Crystal & Symmetry & System & Theory & Remark & Result \\
\hline
tetragonal BaCuSi & No. 129 & (1 0 0) slab, 6.2 Å film & DFT-PBEsol & - & surface formation energy 0.68 J m⁻² \\
rhombohedral MgCrO$_3$ & No. 148 & (0001) slab, 9.1 Å film & HSEsol & doubtful & electron affinity χ 7.33 eV \\
orthorhombic Zr$_2$PdSi$_2$ & No. 71 & (1 0 0) slab, 3.8 Å film & DFT (LDA) & - & electronic density of states near the Fermi level (within about 0.2 eV) 0.955 states/eV per atom \\
cubic NbW$_2$Mo & No. 225 & (1 1 0) slab, 9.0 Å film & DFT-r2SCAN & - & mean distance to the closest neighbouring atom 2.686 Å; geometric slab thickness excluding atomic radii 6.844 Å; shortest interatomic distance 2.669 Å \\
monoclinic ordered HfSe$_{1.5}$Te$_{0.5}$ & No. 12 & neutral v$_\text{Se}$ center (site 2 of 3), 24-atom cell & rVV10 & - & electronic density of states near the Fermi level (within about 0.4 eV) 0.373 states/eV per atom \\
NaCl-type barium polonide & - & Sr$_\text{Ba}$ center, 1 in 16 & M06 & - & calculated widest DOS gap near the Fermi level E$_F$ 2.396 eV; calculated electronic gap between occupied and empty levels 2.396 eV \\
TaVSi2As2 & P4mm & Zr substituting for V, 1 in 4 & DFT-PBEsol & - & unit-cell parameter a 3.450 Å; c lattice constant 7.747 Å; average distance from the dopant site to its 9 nearest neighbors 2.683 Å; ΔV$_{atom}$/V$_{atom}$ 3.052 % \\
tetragonal Mg$_4$AlSn & No. 123 & - & DFT-HSE06 & - & calculated band gap E$_g$ 0.00 eV \\
CaCuAs & I41md & (110) surface, 5.8 Å film & DFT-r2SCAN & - & mean distance to the closest neighbouring atom 2.499 Å; geometric slab thickness excluding atomic radii 4.532 Å; shortest interatomic distance 2.263 Å \\
tetragonal MoCu & No. 123 & (1 1 0) slab, 3.6 Å film & optB86b-vdW & - & calculated band gap E$_g$ 0.00 eV \\
orthorhombic NbPtGe & No. 62 & - & DFT-r2SCAN & - & electronic density of states near the Fermi level (within about 0.4 eV) 0.554 states/eV per atom \\
monoclinic In$_5$NAsPSb$_2$ & No. 6 & - & DFT-PBEsol & - & cell volume per atom 27.3 A^3/atom \\
spinel nickel orthogermanate & - & Cl$_\text{O}$ center, 1 in 32 & DFT-PBEsol & - & total magnetization of the cell 31 μ_B; maximum atom-resolved spin moment 1.557 μ_B \\
monoclinic ordered Sc$_{0.375}$In$_{0.375}$Ga$_{0.25}$N & No. 10 & Mg$_\text{Ga}$ center (site 2 of 2), 1 in 4 & DFT-HSE06 & doubtful: the cell isn't fully relaxed & ΔE$_{sub}$ -0.22 eV \\
La2STe2 & Cmc21 & Se substituting for Te (10-fold site), 1 in 12 & DFT-HSE06 & - & ΔE$_{sub}$ -0.58 eV \\
tetragonal Na$_2$HgSnSe$_4$ & No. 82 & Ga$_\text{Hg}$ center, 1 in 4 & PBEsol+D3 & doubtful: it includes the strain energy of another functional's geometry & ΔE$_{sub}$ -0.58 eV \\